Calculated properties

At the hybrid DFT (HSE06) level, the (100) facet of tetragonal titanium tantalum germanide Ti$_{2}$TaGe$_{2}$ (space group P4/mbm) (d$_{slab}$ = 13.5 Å) shows a density of states within about 0.2 eV of the Fermi level of 0.534 states/eV per atom.

At the DFT-PBEsol level, the (110) facet of tetragonal MnCu$_{3}$Al$_{4}$ intermetallic (space group P4/mmm) (d$_{slab}$ = 4.1 Å) shows a density of states within about 0.2 eV of the Fermi level of 0.427 states/eV per atom and a largest spin moment on one atom of 3.045 μB.

According to DFT (r2SCAN), a (100) film of SrAuBi2 (about 7 Å thick (on the ordered crystal's own axes), with Eu for the outermost Sr) (remark: doubtful) has a density of states within about 0.2 eV of the Fermi level of 0.671 states/eV per atom.

According to DFT (r2SCAN), the (11$\bar{2}$0) facet of rhombohedral vanadium oxide VO (space group R$\bar{3}$m) (d$_{slab}$ = 6.6 Å) has a density of states within about 0.2 eV of the Fermi level of 0.559 states/eV per atom, a spin polarisation near the Fermi level of 91.08 % and a largest spin moment on one atom of 2.529 μB.

At the vdW-DF level, tetragonal CaNi$_{2}$In$_{2}$ intermetallic (space group I4/mmm) shows a density of states within about 0.2 eV of the Fermi level of 0.660 states/eV per atom.

At the HSE12s level, the (10$\bar{1}$0) facet of trigonal Ru$_{2}$RhAl$_{3}$ intermetallic (space group P$\bar{3}$m1) (d$_{slab}$ = 10.9 Å) shows a density of states within about 0.2 eV of the Fermi level of 0.299 states/eV per atom.

At the hybrid DFT (HSE06) level, the (10$\bar{1}$0) facet of trigonal MgHf$_{2}$Ni$_{4}$Al intermetallic (space group P$\bar{3}$m1) (d$_{slab}$ = 10.7 Å) shows a density of states within about 0.2 eV of the Fermi level of 0.415 states/eV per atom.

At the DFT-PBEsol level, the (001) facet of orthorhombic calcium iron nitride Ca$_{3}$FeN$_{3}$ (space group Cmcm) (d$_{slab}$ = 12.4 Å) shows a density of states within about 0.2 eV of the Fermi level of 0.399 states/eV per atom, a spin polarisation near the Fermi level of 8.92 % and a largest spin moment on one atom of 1.590 μB.

According to DFT (r2SCAN), trigonal strontium magnesium zinc silicide SrMgZn$_{2}$Si$_{2}$ (space group P$\bar{3}$m1) has a density of states within about 0.2 eV of the Fermi level of 0.123 states/eV per atom.

At the vdW-DF2 level, the (100) surface of NdRu2Ge2 (space group I4/mmm) (8.4 Å film) shows a density of states within about 0.2 eV of the Fermi level of 0.876 states/eV per atom.

At the r2SCAN+D3(BJ) level, the (110) facet of orthorhombic SrGa$_{2}$Al intermetallic (space group Pnma) (d$_{slab}$ = 9.1 Å) shows a density of states within about 0.2 eV of the Fermi level of 0.413 states/eV per atom.

At the WC level, the (110) facet of tetragonal Ti$_{2}$TaSn intermetallic (space group P4/mmm) (d$_{slab}$ = 4.8 Å) shows a density of states within about 0.2 eV of the Fermi level of 1.639 states/eV per atom.